Simulation summary

Compound & Case & Functional & Remark & Solution energy (taking up monoclinic ZrO2 and giving off monoclinic HfO2) [eV per Zr] & Absolute change in vacuum-level offset upon doping [eV] \\
\hline
isolated slab with 6 metal-atom layers built from bulk P21/c HfO2 in the (001) orientation & 2×1 cell with bare faces: 1 Zr substituted for Hf, 53 Å² cell, dopants in the central layers & LDA on r²SCAN+rVV10 geometries & not checked against measurements & -0.008 & 0.01 \\